Calculated properties

formula & space group & method & remark & result \\
\hline
LuHgSn2 & P4/nmm & PET-OMAD-S (machine-learned potential) & - & shear modulus (VRH average) 25.95 GPa; Young's modulus (Voigt–Reuss–Hill average) 68.74 GPa; elastic stiffness coefficient c$_{11}$ 96.12 GPa; elastic stiffness coefficient c$_{12}$ 59.98 GPa; elastic stiffness coefficient c$_{13}$ 45.57 GPa; elastic stiffness coefficient c$_{33}$ 94.13 GPa \\
C$_{11}$H$_{24}$Cl$_6$Ga$_2$Te$_2$ & P$\bar{1}$ & DFT (LDA) & doubtful: it includes the strain energy of another functional's geometry & formation energy -0.38 eV atom⁻¹ \\